First-principles data

When Cr2Ti5O13 (P-1) is calculated with r2SCAN+U, the bulk modulus is 206 GPa.
When Bi(SH)S (Pnma) is calculated with r2SCAN+rVV10 shifted to the HSE06 gap, the n∞ is 2.91, the high-frequency dielectric constant ε∞ is 8.49, the RI at 589 nm is 3.26, the birefringence Δn at long wavelengths is 0.340, the birefringence Δn at 589 nm is 0.485 and the energy at which direct absorption first reaches 1 per micrometre is 2.84 eV.
When NbS (Cm, monoclinic) is calculated with r²SCAN, the Nb 4d PDOS at EF (states/eV/Nb atom) is 0.31 and the S 3p PDOS at EF (states/eV/S atom) is 0.025.
We ran r²SCAN on Ti3Fe2Ga (P4/mmm, tetragonal) and found that its ħω_p is 3.08 eV, its root mean square (RMS) electron velocity on the Fermi surface is 3.57 ×10⁵ m/s, its ρ0λ product is 20.2 ×10⁻¹⁶ Ω m², its minimum plasma energy ħω_p is 1.36 eV, its plasma frequency along the direction where it is highest is 3.65 eV and its ρλ product along the best axis is 14.7 ×10⁻¹⁶ Ω m².
When Nb2WAu (Cmmm, orthorhombic) is calculated with r²SCAN, the dNN(Au–Au) is 2.77 angstrom, the dNN(Nb–Nb) is 2.77 angstrom and the dNN(W–W) is 2.77 angstrom.
When NaBaMoF6 (P312, trigonal) is calculated with r2SCAN+U, the magnetisation μ0M is 0.22 T.
When BaRh(SO4)2 (P-1, triclinic) is calculated with r²SCAN, the average net Bader charge per Ba atom is 1.73 e, the average net Bader charge per Rh atom is 1.24 e, the average net Bader charge per S atom is 4.06 e and the average net Bader charge per O atom is -1.39 e.
When SrPd6Ge4 (P-6m2, hexagonal) is calculated with r²SCAN, the ħω_p (intraband, unscreened) is 3.63 eV, the lowest unscreened intraband plasma energy over electric-field directions is 3.31 eV, the position of the lowest plasmon resonance is 14.86 eV, the −ε1/ε2 at 633 nm is 0.00, the solar absorptance of an opaque sample is 41 % and the luminous transmittance of a 10 nm thick film is 28 %.